First-principles data

Ga4AlIn3P8 (space group Pm) by GGA-PBE (remark: doubtful: it includes the strain energy of another functional's geometry) => energy of mixing from GaAlP2 and GaInP2 in the Pm structure 2.551 meV/atom
CsI3 (cesium triiodide) (space group Pnma), (0 0 1) facet, 5.0 Å film by r2SCAN meta-GGA => ionization potential 6.30 eV
MoAl12 (space group Im-3), (0 0 1) facet, 7.5 Å film by DFT-LDA => density of states within about 0.2 eV of the Fermi level 0.388 states/eV per atom
HgSbAsO6 (space group P312) by WC (remark: doubtful: it includes the strain energy of another functional's geometry) => energy of mixing from HgAs2O6 and HgSb2O6 in the P-31m structure 13.03 meV/atom
W3Ge2Si4 (space group C2/m), (010) surface, 9.1 Å film by SCAN => density of states within about 0.2 eV of the Fermi level 0.505 states/eV per atom
cristobalite-type boron phosphate, Sn_P center, 1 in 5 by SCAN => net spin moment of the cell 1 μB, largest spin moment on one atom 0.150 μB
Mo2CuNiAl8 (space group P4/mmm), Sn_Al center, 1 in 16 by DFT-LDA => density of states within about 0.4 eV of the Fermi level 0.195 states/eV per atom
Na2ThF6 (space group P-62m), (10-10) facet, 5.2 Å film by GGA-PBEsol => ionization potential 7.57 eV
HfMoN2 (space group P-6m2) by SevenNet-l3i5 (machine-learned potential) => lowest optical phonon at the zone centre (negative if imaginary) 130.4 cm⁻¹
ordered In0.8Al0.2As (space group Cm), (0 1 0) facet, 4.3 Å film by HSE06 hybrid DFT => ionization potential 5.62 eV
cubic boron arsenide (space group F-43m), neutral As_i center, 32-atom cell, As-rich by PET-OMat-S (machine-learned potential) => formation energy 7.82 eV
Hf8C5 (space group R-3m), Ti_Hf center (3-fold site), 1 in 16 by DFT-LDA (remark: doubtful: it includes the strain energy of another functional's geometry) => substitution energy 0.16 eV
SnPtS2Se2 (space group C2/m), two-dimensional crystal, 1 layer by PBE+D3(BJ) => theoretical band gap 0.73 eV
In2ScGaO6 (space group R3) by DFT-LDA (remark: doubtful) => hole mass (harmonic mean over directions) 1.905 m_e
LuPtSn (space group P-62m) by GGA-PBE => volume 21.3 Å³ per atom
CdH2O2, F_O center in a sheet, 1 in 14 by r2SCAN meta-GGA (remark: doubtful: the moment doesn't fit the electron count, so bands are partly filled on this k-mesh) => net spin moment of the cell 0.556 μB, largest spin moment on one atom 0.012 μB